DFT results

Crystal	Symmetry	Case	Functional	Result
MgCrC<sub>2</sub>O<sub>6</sub>	C2/m	-	r2SCAN+U+rVV10	volumetric mass density 2.90 g/cc; decomposition energy ΔE<sub>d</sub> (compound minus competing phases) 107 meV atom⁻¹
LiO2	Pbca	(010) surface	r2SCAN	γ<sub>surf</sub> 0.22 J/m2
(011)-oriented K<sub>2</sub>Pt<sub>3</sub>TiCl<sub>12</sub> surface	P-1	-	r2SCAN	γ<sub>surf</sub> 0.06 J/m2
BaSrHf2N4	Cmc21	-	r2SCAN	volumetric mass density 6.81 g/cc; decomposition energy ΔE<sub>d</sub> (compound minus competing phases) 199 meV atom⁻¹; cohesion energy 5.86 eV atom⁻¹
Sc<sub>3</sub>Zr<sub>3</sub>Si<sub>2</sub>P<sub>4</sub>S<sub>24</sub>Cl	P1	-	r2SCAN+rVV10	volumetric mass density 2.71 g/cc; decomposition energy ΔE<sub>d</sub> (compound minus competing phases) 29 meV atom⁻¹; cohesion energy 4.64 eV atom⁻¹
Sr<sub>12</sub>Pb<sub>4</sub>Po<sub>3</sub>Te<sub>13</sub>	Im-3m	-	HSE06 with spin-orbit coupling	calculated energy gap 0.35 eV
MnZrO3	R3c	-	r2SCAN	maximum local magnetic moment 4.09 Bohr magnetons; volume magnetization μ<sub>0M</sub> 0.00 T; energy advantage of parallel spin alignment over the best alternative arrangement -48 meV per magnetic atom
AlAsO4	P-421m	-	HSE06	calculated min. direct gap 3.45 eV